| formula | case | functional | remark | result |
|---|---|---|---|---|
| bare Mo(110) | reaction SiH2(NEt2)2 → SiH(NEt2)2* + H* (SiH2(NEt2)2 = bis(diethylamino)silane) at a full inhibitor layer of aniline (bound by aniline → C6H6N* + ½ H2; 2.6 per nm²), less one molecule per cell,, 1.54 nm² cell | r2SCAN+rVV10 | - | dTS(Si–H), reacting atoms 2.15 Å; dTS(H–Mo), reacting atoms 3.09 Å |
| Cu(111) (clean surface) | reaction SiH2I2 → SiHI2* + H* at a full inhibitor layer of butanethiol (bound by BuSH → C4H9S* + ½ H2; 6.1 per nm²), A = 1.48 nm² per cell | r2SCAN+rVV10 | an unconfirmed saddle; other bonds change too; the inhibitors move aside, over an unknown barrier | dTS(Si–H), reacting atoms 1.73 Å; dTS(H–Cu), reacting atoms 2.34 Å |
| bare W(110) | reaction SiH3(NiPr2) → SiH2(NiPr2)* + H* (SiH3(NiPr2) = (diisopropylamino)silane) at a full inhibitor layer of aniline (bound by aniline → C6H6N* + ½ H2; 2.0 per nm²), 1.48 nm² cell | r2SCAN+rVV10 | - | dTS(Si–H), reacting atoms 1.85 Å; dTS(Si–W), reacting atoms 2.45 Å; dTS(H–W), reacting atoms 2.63 Å |